Simulation summary

| formula | system | theory | shortest bond of Y (at its best place at the wall) [Å] | Bader charge of Y (at its best place at the wall) [e] | shortest bond of Y (in its preferred domain) [Å] | Bader charge of Y (in its preferred domain) [e] |
|---|---|---|---|---|---|---|
| Y in place of Hf paired with a vacancy of O at the 180° domain wall on (110) in polar orthorhombic (Pca21) Hf0.5Zr0.5O2 | with the tetragonal pattern reversed and the polar layers in register, cations ordered in planes that alternate along c, charge +1, defect at (0, 0, 0) and (0.25, -0.25, 0.25) of the non-polar parent's cell, 3-fold O site, one defect per 74 Å² of wall | r²SCAN+rVV10 | 2.14 | 2.24 | 2.13 | 2.22 |